At the r2SCAN level, interstitial Mg in rutile GeO2 (space group P42/mnm) (charge +2) shows a distance from Mg to O (the 2 nearest O) of 1.84 Å, a stretching force constant between Mg and O (the 2 nearest O) of 14.5 eV/Å², a distance from Mg to O (the 3rd to 6th nearest O) of 2.03 Å and a stretching force constant between Mg and O (the 3rd to 6th nearest O) of 3.4 eV/Å².